{"compound": "monoclinic Ca4Pt4Ge3 (calcium platinum germanide)", "space_group": "C2/c", "method": "r2SCAN meta-GGA", "Pt 5d orbital occupancy per atom": 9.2, "barycentre of the filled part of the Pt 5d band referenced to the Fermi energy [eV]": -3.62, "Ge 4s orbital occupancy per atom": 1.6, "barycentre of the filled part of the Ge 4s band referenced to the Fermi energy [eV]": -9.20, "Ge 4p orbital occupancy per atom": 3.4, "barycentre of the filled part of the Ge 4p band referenced to the Fermi energy [eV]": -3.35}
{"compound": "tetragonal intermetallic Mg2GaBi", "space_group": "P4/mmm", "method": "r2SCAN meta-GGA", "Ga 4s orbital occupancy per atom": 1.8, "barycentre of the filled part of the Ga 4s band referenced to the Fermi energy [eV]": -5.67, "Ga 4p orbital occupancy per atom": 2.6, "barycentre of the filled part of the Ga 4p band referenced to the Fermi energy [eV]": -2.98, "Bi 6s orbital occupancy per atom": 1.9, "barycentre of the filled part of the Bi 6s band referenced to the Fermi energy [eV]": -11.33}
{"compound": "monoclinic vanadium dioxide", "space_group": "C2/m", "method": "r2SCAN+U", "V 3d orbital occupancy per atom": 2.9, "occupied V 3d band center relative to the valence band maximum [eV]": -3.97, "O 2p orbital occupancy per atom": 4.9, "occupied O 2p band center relative to the valence band maximum [eV]": -4.27}
{"compound": "monoclinic Hf2ZrPd4Sb4 (hafnium zirconium palladium antimonide)", "space_group": "Pm", "method": "r2SCAN meta-GGA", "Sb 5s orbital occupancy per atom": 1.5, "barycentre of the filled part of the Sb 5s band referenced to the Fermi energy [eV]": -10.35, "Sb 5p orbital occupancy per atom": 3.6, "barycentre of the filled part of the Sb 5p band referenced to the Fermi energy [eV]": -3.78}